Computed values

PET-MAD-S 1.6 (machine-learned potential) gives ordered ZrTaSi$_{1.5}$Ge$_{0.5}$ (Pm) an elastic Debye temperature of 376.1 K. PBE predicts that Fe2CoNiB4 (Pm) (1 + 1 superlattice) has an energy of formation of -0.35 eV/atom. PBEsol gives ordered Al$_{0.5}$Ga$_{0.5}$N (P3m1) (2/2 superlattice) a density of 4.736 g/cm³, a mean distance to the nearest neighbour of 1.912 Å, a lattice constant a of 3.148 Å, a lattice constant c of 10.19 Å, a mean distance from Ga to its 4 nearest neighbours of 1.939 Å and a mean distance from Al to its 4 nearest neighbours of 1.906 Å. PBEsol predicts that MnCoPt$_2$Pd$_2$Ni$_2$ (Pmmm) (1/1 superlattice) has a net moment of 1.04 μB/atom. PBEsol gives CuAu-ordered GaAs$_{0.5}$Sb$_{0.5}$ (P$\bar{4}$m2) (remark: doubtful: it includes the strain energy of another functional's geometry) an energy of formation of -0.19 eV/atom. EAM (force field) gives CoAgCu$_2$ (I4/mmm) (remark: not the ground state) a volume of 13.3 Å³/atom. PBEsol gives ordered Al$_{0.25}$In$_{0.25}$Ga$_{0.5}$Sb (P222$_1$) (2/2 superlattice) a volume of 23.7 Å³/atom. LAK gives FePtNi$_2$ (Pmm2) (remark: doubtful: it includes the strain energy of another functional's geometry) an energy of formation of -0.21 eV/atom. rev-vdW-DF2 gives a sheet of GeC (180°-twisted bilayer, C-on-Ge stacking) a lattice constant a of 3.230 Å, a mean distance to the nearest neighbour of 1.865 Å, a height between the outermost atoms of 3.554 Å and a spacing of the two layers' centres of 3.547 Å. PBEsol gives ordered TiMo$_{0.5}$W$_{0.5}$C (P3m1) (1/1 superlattice) a volume of 12.3 Å³/atom. PW91 predicts that AlInMnNi (P4mm) (1/1 superlattice) has a net moment of 0.65 μB/atom. PBE gives AlInB2Sb4 (P-4m2) (1 + 1 superlattice) an energy of formation of 0.34 eV/atom. WC predicts that TiMoSiGe (P3m1) (1/1 superlattice) has an energy of formation of -0.36 eV/atom. PBE+D3(BJ) gives a sheet of MoSe2 (two layers, parallel, Se over Mo) (remark: doubtful) an ionization energy of 5.05 eV. LDA gives ordered Si$_{0.5}$Ge$_{0.5}$Te$_{0.5}$S$_{1.5}$ (P1) (1/1 superlattice) (remark: doubtful: it includes the strain energy of another functional's geometry) an energy of formation of -0.38 eV/atom. PBEsol+D3 predicts that AgAlSeS (I2$_1$2$_1$2$_1$) (1/1 superlattice) (remark: doubtful: it includes the strain energy of another functional's geometry) has an energy of formation of -0.69 eV/atom.